We ran r2SCAN meta-GGA on amorphous Co0.7Ta0.18B0.12 (remark: a learned potential made the glass) and found that its ρ is 10.96 g/cc, its mean coordination number ⟨r⟩ is 12.1, its mean nearest-neighbour bond distance is 2.523 Å and its formation energy E_f is 0.000731 eV per atom.

When amorphous Zr0.5Al0.27Si0.17Hf0.06O1.865 is calculated with r2SCAN+rVV10 (remark: a learned potential made the glass), the ρ is 4.661 g/cc, the modulus of elasticity in tension is 120 GPa, the average number of nearest neighbors per cation is 5.50, the mean nearest-neighbour bond distance is 1.988 Å and the formation energy E_f is -3.41 eV per atom.

When amorphous In0.53Al0.21Zn0.16Sn0.1O1.47 is calculated with r2SCAN+rVV10 (remark: a learned potential made the glass), the ρ is 6.044 g/cc, the modulus of elasticity in tension is 113 GPa, the average number of nearest neighbors per cation is 5.24, the mean nearest-neighbour bond distance is 2.062 Å and the formation energy E_f is -2.04 eV per atom.

We ran r2SCAN+rVV10 on amorphous Hf58Y30Al12 oxynitride with 43% N (remark: a learned potential made the glass) and found that its ρ is 7.717 g/cc, its modulus of elasticity in tension is 140 GPa, its average number of nearest neighbors per cation is 5.67, its mean nearest-neighbour bond distance is 2.168 Å and its formation energy E_f is -2.80 eV per atom.

When amorphous Ta57Ti23Zr20 oxide is calculated with r2SCAN+rVV10 (remark: a learned potential made the glass), the ρ is 6.622 g/cc, the modulus of elasticity in tension is 102 GPa, the average number of nearest neighbors per cation is 5.88, the mean nearest-neighbour bond distance is 2.002 Å and the formation energy E_f is -3.19 eV per atom.

We ran r2SCAN+rVV10 on amorphous Ge0.05As0.06Te0.1Se0.79 (remark: a learned potential made the glass) and found that its ρ is 4.419 g/cc, its modulus of elasticity in tension is 12.5 GPa, its mean coordination number ⟨r⟩ is 2.18, its mean nearest-neighbour bond distance is 2.420 Å and its formation energy E_f is 0.0315 eV per atom.

We ran r2SCAN+rVV10 on amorphous In0.5Sn0.25W0.18Ga0.07O1.895 (remark: a learned potential made the glass) and found that its ρ is 6.775 g/cc, its modulus of elasticity in tension is 96.9 GPa, its average number of nearest neighbors per cation is 5.63, its mean nearest-neighbour bond distance is 2.071 Å and its formation energy E_f is -1.90 eV per atom.

We ran r2SCAN+rVV10 on amorphous aluminum silicon boron oxynitride (Si/(Al+Si+B) = 0.26, B/(Al+Si+B) = 0.14, N/(N+O) = 0.05) (remark: a learned potential made the glass) and found that its ρ is 2.676 g/cc, its modulus of elasticity in tension is 103 GPa, its average number of nearest neighbors per cation is 4.13, its mean nearest-neighbour bond distance is 1.718 Å and its formation energy E_f is -2.91 eV per atom.